We ran HSE06+D3(BJ) on monoclinic SnGe₅P₆ (Cm, No. 8) (at 1.5 gigapascals) and found that its volume is 20.7 Å³/atom.
When monoclinic Ni₉CuAg₂ (C2/m, No. 12) is calculated with HSEsol (remark: doubtful: the cell isn't fully relaxed), the volume is 12.0 Å³/atom.
We ran hybrid DFT (HSE06) on Ga4PAsSb2 (Pmm2) (-0.75% uniaxial strain along [010]) and found that its calculated band gap is 0.69 eV.
When trigonal Cs₂CaO₂ (P3̄m1, No. 164) is calculated with DFT (r2SCAN) (remark: doubtful), the hole mass (harmonic mean over directions) is 4.416 m_e.
We ran DFT (r2SCAN) on LaMnGa (P4/nmm) (remark: not the ground state; doubtful) and found that its lowest optical phonon at the zone centre (negative if imaginary) is 92.79 cm⁻¹.
We ran hybrid DFT (HSE06) on tetragonal YIrCoSi₂ (I4̄m2, No. 119) and found that its volume is 15.4 Å³/atom.
When Cd4SSe3 (R3m) is calculated with HISS, the volume is 27.6 Å³/atom.
We ran r²SCAN+D4 on Cd3Hg2Zn3S8 (P3m1) and found that its calculated smallest direct gap is 0.997 eV.
We ran DFT-PBEsol on trigonal GaAl₂As₃ (P3m1, No. 156) (remark: without LO-TO splitting) and found that its highest zone-center phonon frequency is 369 cm-1.
When trigonal Y₄Sb₂S₃ (P3̄m1, No. 164) is calculated with r²SCAN+D3(BJ), the volume is 27.2 Å³/atom.
We ran DFT-PBEsol on orthorhombic AgGaSTe (I2₁2₁2₁, No. 24) (remark: doubtful) and found that its hole mass (harmonic mean over directions) is 0.170 m_e.
We ran DFT-PBEsol on tetragonal ZrMo₅ (P4/mmm, No. 123) and found that its bulk modulus is 231 GPa.
When tetragonal Ti₂Pt₂NiCuAl₂ (P4̄m2, No. 115) (uniaxially strained by -1% along [001]) is calculated with MACE-MPA-0 (machine-learned potential) (remark: without LO-TO splitting), the highest zone-center phonon frequency is 302 cm-1.
When tetragonal MgZn₂Te₃ (P4̄m2, No. 115) is calculated with DFT (r2SCAN), the formation energy is -0.72 eV/atom.
We ran DFT-PBEsol on tetragonal ordered Ge₀.₃₇₅Si₀.₆₂₅ (P4̄m2, No. 115) (under biaxial strain of +3.6% in the (110) plane) and found that its strain normal to the (110) plane is -3.043 %.
We ran SOGGA11 on monoclinic Y₃Zn₂CdIn₆ (C2/m, No. 12) (uniaxially strained by +1% along [010]) and found that its density of states within about 0.4 eV of the Fermi level is 0.401 states/eV per atom, its energy relative to the unstrained cell is 0.267 meV/atom and its uniaxial stress, positive in tension is 0.798 GPa.
We ran DFT (r2SCAN) on rhombohedral Al₇P₂As₃Sb₂ (R3m, No. 160) and found that its lowest optical phonon at the zone centre (negative if imaginary) is 38.49 cm⁻¹, its mean lattice thermal conductivity at 300 K is 31.21 W/(m K), its lattice thermal conductivity across the c axis at 300 K is 38.47 W/(m K) and its mean lattice thermal conductivity at 300 K with a single isotope of each element is 31.52 W/(m K).
We ran PET-OMAD-S+D3(BJ) (machine-learned potential) on orthorhombic ordered Cs₀.₅Rb₀.₅Se (Pmc2₁, No. 26) and found that its bulk modulus is 21 GPa.
We ran DFT-PBEsol on cubic Lu₆AlGaN₂ (Fm3̄m, No. 225) and found that its lowest optical phonon at the zone centre (negative if imaginary) is 38.13 cm⁻¹.
We ran AM05 on tetragonal HfPtPdAg (I4̄m2, No. 119) and found that its calculated band gap is 0.00 eV.
We ran MACE-MPA-0 (machine-learned potential) on trigonal In₂Au₂Sn (P3̄m1, No. 164) and found that its lowest optical phonon at the zone centre (negative if imaginary) is 36.27 cm⁻¹.
We ran rVV10 on monoclinic Mo₃SSe₄Te (Cm, No. 8) and found that its calculated band gap is 0.75 eV.
When Sr2Ag3In (Cm) (at 3 GPa) is calculated with HSEsol+SOC, the calculated band gap is 0.00 eV.
We ran hybrid DFT (HSE06) on orthorhombic Ag₂PbSeTe₂ (Cmc2₁, No. 36) and found that its volume is 32.9 Å³/atom.
We ran DFT-PBEsol on Ag2Cu (P4/nmm) and found that its volume is 14.9 Å³/atom.
We ran MS0 on tetragonal BaPtZn₂Sn (I4mm, No. 107) and found that its formation energy is -0.53 eV/atom.
When monoclinic Ge₄S₂SeTe (Cm, No. 8) (at 2 gigapascals) is calculated with DFT-PBEsol, the longest distance from S to its first shell of neighbours is 2.566 Å and the change in volume is -3.834 %.
We ran WC on cubic KRbAgRhF₆ (F4̄3m, No. 216) (remark: doubtful) and found that its hole mass (harmonic mean over directions) is 6.957 m_e.
When orthorhombic InGa₃P₂As₂ (Amm2, No. 38) is calculated with DFT (LDA), the calculated smallest direct gap is 0.535 eV.
We ran SevenNet-0 (machine-learned potential) on tetragonal AuCd₂GaTe₄ (I4̄2m, No. 121) and found that its volume is 33.8 Å³/atom.
When tetragonal Sr₂CaSnO (P4/mmm, No. 123) is calculated with DFT-PBEsol, the volume is 25.0 Å³/atom.
We ran DFT (r2SCAN) on Sc2Cd2C (R-3m) and found that its density is 5.714 g/cm³, its mean distance to the nearest neighbour is 2.602 Å, its lattice constant a is 3.299 Å, its lattice constant c is 30.23 Å and its mean distance from the Cd site to its 13 nearest neighbours is 3.273 Å.